Computed values

AM05 gives SrZn2Pd3 in P6/mmm, hexagonal (remark: doubtful: the cell and its end members may not have kept one structure) an alloy formation enthalpy from the P6/mmm parent compounds SrZn5 and SrPd5 of -339.5 meV atom⁻¹.